According to optB86b-vdW, Ge replacing Nb (GeNb) in A15 Nb3Ir (on 1 of 24 sublattice sites) has a density of states within about 0.4 eV of the Fermi level of 0.756 states/eV per atom. According to r²SCAN, Nb replacing Zr (NbZr) in TiP-type ZrP (on 1 of 16 sublattice sites) has a density of states within about 0.4 eV of the Fermi level of 0.308 states/eV per atom. At the GGA-PBEsol level, a neutral Pd antisite on the Sc site (PdSc) (next to 8 Pd and 6 Sc) in tetragonal Sc4IrPd3 [No. 123] (32 atoms/cell) shows a density of states within about 0.4 eV of the Fermi level of 0.618 states/eV per atom. At the r2SCAN+SOC level, As replacing S (AsS) (next to 1 Nb and 2 Ta) in orthorhombic TaNb2WS8 [No. 25] (on 1 of 16 sublattice sites) shows a density of states within about 0.4 eV of the Fermi level of 0.515 states/eV per atom. At the GGA-PBEsol level, As replacing Ge (AsGe) in tetragonal Hf2Ge [No. 140] (on 1 of 8 sublattice sites) shows a density of states within about 0.4 eV of the Fermi level of 0.426 states/eV per atom. At the HSE06+D3(BJ) level, trigonal MoVS3Se [No. 156] shows a density of states within about 0.4 eV of the Fermi level of 0.042 states/eV per atom, a spin polarisation near the Fermi level of 47.10 % and a largest spin moment on one atom of 1.123 μB. At the LDA level, a neutral Mg antisite on the Se site (MgSe) (next to 1 Mg and 3 Sc) in rhombohedral MgYSc4Se8 [No. 160] (28 atoms/cell) shows a density of states within about 0.4 eV of the Fermi level of 0.631 states/eV per atom. According to optPBE-vdW, In replacing Al (InAl) in orthorhombic HfRhAl [No. 62] (on 1 of 8 sublattice sites) has a density of states within about 0.4 eV of the Fermi level of 0.503 states/eV per atom.